Computed values

NiPSe₃ (C2/m) by r²SCAN+rVV10 → density ρ 5.05 g/cm³, cohesion energy 3.59 eV/atom
Mn₃FeBeB₃ (Pm) by DFT (r2SCAN) → formation energy from the elements -0.33 eV/atom
KB₂F₇ (P2₁2₁2₁) by DFT (r2SCAN) → density ρ 2.37 g/cm³, formation energy with respect to competing phases 9 meV atom⁻¹, cohesion energy 5.08 eV/atom
Li₂CaC₃ (I4/mmm) by r²SCAN+rVV10 → average volume per atom 11.3 Å³/atom
MgOs₂O₆ (P2₁/c) by DFT (r2SCAN) → density ρ 8.60 g/cm³, formation energy with respect to competing phases 54 meV atom⁻¹, cohesion energy 5.41 eV/atom, N(E_F) 0.27 per eV per atom
ZrCoAs (F-43m) by DFT (LDA) → density ρ 7.98 g/cm³
PbYCl₅ (P2₁2₁2₁) by r²SCAN+rVV10 → average volume per atom 27.0 Å³/atom
EuCO₃ (P6₃mc) by r²SCAN+U, with Eu²⁺ and U = 5 eV → r2SCAN+U bandgap with 4f electrons treated as valence 2.58 eV